Computed values

Task: estimate the r2SCAN on r2SCAN+rVV10 geometries result for a Nb atom (bonded to 5 Cl, and to 3 O of the surface) of intact adsorbed NbCl5 on bare α-Al2O3(0001) (coverage 0.73 per nm²) (remark: at best metastable, as a reacted form is lower).
Answer: ground-state partial charge on Nb from Bader analysis 2.50 e